Calculated properties

Compound & Symmetry & Case & Theory & Remark & Result \\
\hline
o-ZrO2 (Pca2₁, polar) with 1.56% of O sites vacant and uncompensated & - & (111) film, -2% biaxial, Zr32O63 cell, uniform switching via Pbcm (O across cation planes) & r2SCAN+rVV10 & not checked against measurements & barrier height for polarization switching 103.0 meV per formula unit; reaction energy of polarization switching, E_final − E_initial, without dopant rearrangement 0.2 meV per formula unit; ½ΔP on switching, c-axis component 62.7 μC/cm²; P_s along the film normal 37.4 μC/cm² \\
0.25 ML O(fcc)/Ir(111)-(2×2) & - & Si atom (bonded to 4 Br, and to O and Ir of the surface) of intact adsorbed SiBr4, surface coverage 0.98 nm⁻² & r2SCAN ΔSCF on r2SCAN+rVV10 geometries & not checked against measurements; at best metastable, as a reacted form is lower & Si 2p3/2 BE shift from Si with 4 bonded Br neighbors in SiBr4 vapor (WF of the adsorbate-free surface added) -2.57 eV; Si 2p3/2 binding-energy shift excluding final-state relaxation, with the pre-adsorption surface work function added (reference: Si bonded to 4 Br in gas-phase SiBr4) 0.21 eV; final-state (FS) term of the Si 2p3/2 CLS (ref. Si bound to 4 Br in SiBr4 gas, adsorbate-free surface WF added) -2.78 eV \\
rhombohedral AlLaO3 & No. 167 & pair made of an interstitial hydrogen atom and an interstitial hydrogen atom (H_i–H_i), charge 0, atom: Al with 6 O at 1.90 to 1.93 Å, 2.4 Å from the defect & PBEsol ΔSCF on r2SCAN geometries & such values missed their lab check, which had only other elements & Al 2p binding energy shift with respect to the pristine bulk 0.09 eV \\
adlayer of atomic Al on Al/Cu-terminated η2-CuAl(001) (axes b < c < a) & - & periodic surface cell of 1.23 square nanometres & RPBE//rev-vdW-DF2 & not checked against measurements & mean formation energy per adsorbate under Al-rich conditions (μ_Al of the bulk solid) at 12.2 nm⁻² 0.02 eV; mean formation energy per adsorbate under Al-rich conditions (μ_Al of the bulk solid) at 14.6 nm⁻² 0.04 eV; mean formation energy per adsorbate under Al-rich conditions (μ_Al of the bulk solid) at 17.0 nm⁻² 0.07 eV \\
zinc-blende ZnS & F-43m & Ge on Zn's site & HSE06 hybrid DFT & a charge may not be stable & full width at half maximum of the emission band at 300 K for hole capture at charge 0 0.43 eV \\
diffusion of the pair of substitutional P and a vacancy on Ni sites along the Σ9 (221)[1-10] symmetric tilt grain boundary in CsCl-type NiAl & - & - & DFT (PBEsol) & not checked against measurements & E_segr vs the same defect in bulk NiAl (<0 = bound) -1.78 eV \\
I2 adsorbed on Si-terminated MnP-type RhSi(011) (axes b < a < c) precovered with 17.7 F per nm² & - & periodic surface cell of 1.58 square nanometres & RPBE//rev-vdW-DF2 & the same calculation in rev-vdW-DF2 missed its lab check on clean surfaces; the surface itself rearranges; an adsorbed state may be short-lived; only a state on top of the layer, and a chemisorbed one may have been missed; the layer has a lower arrangement that the search missed; may include a further rebuilding of the surface & chemisorption or physisorption energy (negative if bound) 0.12 eV \\
regular In atom (as a self-trapping site) near the interface of amorphous HfO2 on amorphous In3GaZn2O8 & - & 3.1 Å from interface 1 in a-In3GaZn2O8, coordinated by 5 O & r2SCAN meta-GGA & one site in one model; shallow levels aren't counted & stable charge state across the a-In3GaZn2O8 band gap 0.00 e \\
cyclo[CCH2CH2CHCHCH2CH2CH]* + O* → cyclo[CCH2CH2CHCHCH2CHCH]* + OH* on Rh(100) & - & - & RPBE//rev-vdW-DF2 & - & E_act vs. separately adsorbed reactants 1.12 eV \\
low-density a-InGaZnO4 model with ρ = 4.75 g·cm⁻³ & - & Zn atom (neighbours O at 1.92 and 1.94 Å; H at 1.53 Å; nearest metal Zn at 2.87 Å; 1.53 Å from the defect) at an O vacancy with one H 3.0 Å away (charge -1; as H on metal; the missing O was bonded to 2 In and 1 Zn; the metals nearest to the vacant site are In at 1.4 Å, In at 2.4 Å, Zn at 2.6 Å, Ga at 3.1 Å and In at 3.7 Å) & LAK ΔSCF on r2SCAN geometries & not checked against measurements; a learned potential made the glass; metals trap two of the electrons, and in HSE06 such forms are almost never as stable as charge +1; without the cell's charged background, about 0.2 eV higher per unit of positive charge & E_B(Zn 2p) − ⟨E_B(Zn 2p, defect-free film)⟩ -0.80 eV \\
corundum (Al2O3) & - & pair made of a silicon substitutional on aluminum and a nitrogen substitutional on oxygen (SiAl–NO), charge +1, spin 1/2, about C1 symmetry, nucleus: Al with 5 O at 1.86 to 1.97 Å and 1 N at 1.93 Å, 1.93 Å from the atom with the most spin & r2SCAN on HSE06 geometries & - & quadrupole coupling constant C_Q(²⁷Al) -3.05 MHz; net spin within the atom's Voronoi cell -0.001 electrons \\
amorphous indium gallium zinc oxide with an atomic ratio of In:Ga:Zn = 5:1:3 & - & O atom (bonded to 3 In; 3.51 Å from the defect) at an O vacancy with one H 2.4 Å away (charge -1; as H on metal; the missing O was bonded to 2 In, 1 Ga and 1 Zn; the metals nearest to the vacant site are In at 1.5 Å, In at 1.8 Å, Zn at 2.6 Å, Ga at 2.9 Å and Zn at 3.7 Å) & HSE06 on r2SCAN geometries & such values missed their lab check; a learned potential made the glass; it may ionize in a larger cell; metals trap two of the electrons, and in HSE06 such forms are almost never as stable as charge +1 & ¹⁷O quadrupolar coupling constant C_Q 5.87 MHz \\